Calculated properties

EuCu3Mn4O12 (No. 204) was studied in r2SCAN+U, where its calculated band gap equals 0.00 eV. Within r2SCAN+rVV10, C16H16Cl2N4O6 (No. 2) is found to have an electrons per atom (filled shells, C 2p) of 2.5, a band centre from the valence band top (filled shells, C 2p) of -5.08 eV, an electrons per atom (filled shells, H 1s) of 0.5, a band centre from the valence band top (filled shells, H 1s) of -6.18 eV, an electrons per atom (filled shells, O 2p) of 4.8 and a band centre from the valence band top (filled shells, O 2p) of -3.66 eV. Within r2SCAN, LaPdGe2 (No. 71) is found to have a mean Bader charge (La) of 1.53 e, a mean Bader charge (Pd) of -0.79 e and a mean Bader charge (Ge) of -0.37 e. The 99Ru Mössbauer spectrum of Sc2Ru3Si5 (Ibam) was studied in r2SCAN, where its mean isomer shift against Ru metal equals -0.24 mm/s. Ag4Al3 (No. 2) was studied in r2SCAN, where its resistivity times mean free path along worst axis equals 15.5 ×10⁻¹⁶ Ω m². PtSe2Br2 (No. 12) was studied in r2SCAN + spin-orbit coupling, where its valence spin splitting equals 0.00 meV, its valence spin splitting coefficient α equals 0.00 eV Å, its conduction spin splitting equals 0.00 meV and its conduction spin splitting coefficient α equals 0.00 eV Å. Within r2SCAN+rVV10, Sr2MgP2 (No. 36) is found to have a shear modulus of 31.4 GPa, a Young's modulus of 77.6 GPa, a Poisson ratio of 0.23, a density of 3.26 g/cm³, a hydrostatic bulk modulus of 48.2 GPa and a universal anisotropy index of 0.34. Within r2SCAN, Cs2AgPu3O12 (No. 166) is found to have an effective density of valence states at 300 K of 6e+20 per cm³, a distance to the next valence band of its spin of 0.00 eV and a distance to the valence top of the other spin of 0.02 eV. Within r2SCAN, SrPdAl9 (No. 194) is found to have a colour CIELAB (L*) of 86, a colour CIELAB (a*) of 1, a colour CIELAB (b*) of -3 and a colour CIELAB (C*) of 3. Na3Mn3TaSe8 (No. 166) was studied in r2SCAN, where its volume equals 23.0 Å³ per atom. Within r2SCAN, Y2Co2Al (C2/c) is found to have a field gradient Vzz (Y) of 7.18 ×10²¹ V/m², a field gradient's asymmetry (Y) of 0.75, a field gradient Vzz (Co) of 0.93 ×10²¹ V/m², a field gradient's asymmetry (Co) of 0.74, a quadrupole coupling size (Co) of 9.49 MHz and a highest NQR line (Co) of 1.92 MHz. BaAlSn (No. 194) was studied in r2SCAN, where its absorption of a small sphere in water (400 to 700 nm) equals 12 μm²/μm³ and its absorption of a small sphere in water (700 to 1350 nm) equals 5.9 μm²/μm³. Within r2SCAN, Zr4AuAs (No. 124) is found to have an electrons per atom (filled shells, As 4p) of 3.6 and a band centre from the Fermi level (filled shells, As 4p) of -4.21 eV. Within r2SCAN, BaAuGe3 (No. 107) is found to have an electrons per atom (filled shells, Ba 5p) of 6.0, a band centre from the Fermi level (filled shells, Ba 5p) of -13.81 eV, an electrons per atom (filled shells, Au 5d) of 9.6, a band centre from the Fermi level (filled shells, Au 5d) of -5.33 eV, an electrons per atom (filled shells, Ge 4s) of 1.6 and a band centre from the Fermi level (filled shells, Ge 4s) of -8.34 eV. TaIrAl (No. 189) was studied in r2SCAN, where its volume equals 15.5 Å³ per atom. NbV2B (No. 63) was studied in r2SCAN, where its volume equals 12.5 Å³ per atom. Within r2SCAN, CsN3O4 (Pca21) is found to have a distance to the next valence band of 0.00 eV. ScAgSn2 (No. 123) was studied in r2SCAN, where its states at the Fermi level per eV per atom of its element (Sc 3d) equals 0.71, its states at the Fermi level per eV per atom of its element (Ag 4d) equals 0.057, its states at the Fermi level per eV per atom of its element (Sn 5s) equals 0.061 and its states at the Fermi level per eV per atom of its element (Sn 5p) equals 0.34. Within r2SCAN+rVV10, Cs6HF5 (No. 12) is found to have a distance to the next valence band of 2.40 eV. La5AgTe8 (No. 82) was studied in r2SCAN+rVV10, where its calculated band gap equals 1.33 eV. Within r2SCAN+U, La2NiGaO6 (P21/c) is found to have a nearest neighbours (Ni–O) of 1.90 Å, a nearest neighbours (Ga–O) of 1.92 Å and a nearest neighbours (La–O) of 2.40 Å. Within r2SCAN+rVV10 shifted to the HSE06 gap, GaTaOBr4 (No. 5) is found to have a calculated onset above band gap of 0.47 eV, an onset of direct absorption at 10 per μm of 2.70 eV, a direct absorption at 589 nm of 0.00 per μm and an efficiency of an ideal solar cell 0.5 μm thick by direct absorption of 11.2 %. Mg4Pt5Cu (No. 123) was studied in r2SCAN, where its interband ε2 (3 eV) equals 10 and its interband ε2 (5 eV) equals 5.3. Within r2SCAN, Cd2ScSbO6 (No. 146) is found to have an electron mass (in the ab plane) of 0.31 m_e and an electron mass (along c) of 0.34 m_e. Within r2SCAN, Mg4Ir2Au (No. 139) is found to have a states at Fermi level with spin-orbit coupling of 0.31 per eV per atom. Within r2SCAN+rVV10, Rb5KH6 (No. 12) is found to have a field gradient Vzz (K) of -0.085 ×10²¹ V/m², a field gradient's asymmetry (K) of 0.69, a quadrupole coupling size (K) of 0.124 MHz and a highest NQR line (K) of 0.067 MHz. TaS4 (No. 15) was studied in r2SCAN+rVV10, where its field gradient Vzz (Ta) equals -10.4 ×10²¹ V/m², its field gradient's asymmetry (Ta) equals 0.46, its quadrupole coupling size (Ta) equals 800 MHz and its highest NQR line (Ta) equals 168 MHz. Sc4MgCu3 (Pmmm) was studied in r2SCAN, where its colour CIELAB (L*) equals 73, its colour CIELAB (a*) equals 2, its colour CIELAB (b*) equals 5 and its colour CIELAB (C*) equals 5. Within r2SCAN, Zr4CoBi2 (No. 140) is found to have a nearest neighbours (Co–Co) of 2.61 Å, a nearest neighbours (Zr–Co) of 2.70 Å and a nearest neighbours (Zr–Bi) of 3.07 Å. Within r2SCAN shifted to the HSE06 gap, CuAsOSe (No. 4) is found to have a refractive index at long wavelengths of 2.72, an electronic permittivity of 7.42, a refractive index at 589 nm of 3.21, a birefringence at long wavelengths of 0.160, a birefringence at 589 nm of 0.311 and an onset of direct absorption at 1 per μm of 1.87 eV. SrCa8Rh2 (No. 12) was studied in r2SCAN, where its colour CIELAB (L*) equals 78, its colour CIELAB (a*) equals 1, its colour CIELAB (b*) equals 4 and its colour CIELAB (C*) equals 4. Rh2HfGa (No. 139) was studied in r2SCAN, where its wavelength (dip in reflectance) equals 580 nm and its reflectance (dip in reflectance) equals 44 %.